When AuOF (space group P21/c) is calculated with r2SCAN+D4, the net magnetic moment μ is 0.00 μ_B/atom.
When LiSi5BO12 (space group P1) is calculated with DFT-r2SCAN, the net magnetic moment μ is 0.00 μ_B/atom.
We ran DFT-r2SCAN on Ca2AuSi (space group C2/m) and found that its net magnetic moment μ is 0.00 μ_B/atom.
When CaGaGeH (space group P3m1) is calculated with r2SCAN+rVV10, the net magnetic moment μ is 0.00 μ_B/atom.
We ran DFT-r2SCAN on C49 TiSi2 (space group Cmcm) and found that its net magnetic moment μ is 0.00 μ_B/atom.
When cesium zinc oxide (Cs4ZnO3) (space group Aea2) is calculated with DFT-r2SCAN, the net magnetic moment μ is 0.00 μ_B/atom.
When intermetallic RhBi2 (space group Fm-3m) is calculated with DFT-PBE, the net magnetic moment μ is 0.00 μ_B/atom.
When strontium aluminum sulfide (SrAl2S4) (space group I-4) is calculated with DFT-r2SCAN, the net magnetic moment μ is 0.00 μ_B/atom.
When scandium zirconium vanadium germanide (ScZrV2Ge2) (space group P4mm) is calculated with DFT-r2SCAN, the net magnetic moment μ is 0.00 μ_B/atom.
We ran r2SCAN+rVV10 on PbZr3Si4O16 (space group I-42d) and found that its net magnetic moment μ is 0.00 μ_B/atom.
We ran r2SCAN+rVV10 on NbOCl2 (space group C2) and found that its net magnetic moment μ is 0.00 μ_B/atom.
We ran DFT-PBE on intermetallic NaPt3 (space group Pm-3m) and found that its net magnetic moment μ is 0.00 μ_B/atom.
When Na3LaH2O2 (space group R-3m) is calculated with DFT-r2SCAN, the net magnetic moment μ is 0.00 μ_B/atom.
We ran DFT-r2SCAN on intermetallic LaErAl4 (space group F-43m) (remark: 4f moments left out) and found that its net magnetic moment μ is 0.00 μ_B/atom.
We ran DFT-r2SCAN on NaCa2YO4 (space group I4/mmm) and found that its net magnetic moment μ is 0.00 μ_B/atom.
We ran DFT-r2SCAN on Mo4As (space group P4/nmm) and found that its net magnetic moment μ is 0.00 μ_B/atom.
When Zn2(BO3)(OH) (space group P21) is calculated with r2SCAN+rVV10, the net magnetic moment μ is 0.00 μ_B/atom.
When intermetallic CaNi2 (space group P6/mmm) is calculated with DFT-r2SCAN, the net magnetic moment μ is 0.04 μ_B/atom.
When dysprosium silver germanide (Dy3Ag4Ge4) (space group Immm) is calculated with DFT-r2SCAN (remark: 4f moments left out), the net magnetic moment μ is 0.00 μ_B/atom.
When SrCl2 (space group P-421m) is calculated with r2SCAN+rVV10, the net magnetic moment μ is 0.00 μ_B/atom.
We ran DFT-r2SCAN on CrVO4-type AlPO4 and found that its net magnetic moment μ is 0.00 μ_B/atom.
When silver rhodium oxide (Ag2RhO2) (space group P-3m1) is calculated with DFT-r2SCAN, the net magnetic moment μ is 0.00 μ_B/atom.
We ran HSE06+D3 on Nb2MoO6(SeO3)2 (space group C2) and found that its net magnetic moment μ is 0.00 μ_B/atom.
When TlGa(BO3)2 (space group R-3) is calculated with r2SCAN+rVV10, the net magnetic moment μ is 0.00 μ_B/atom.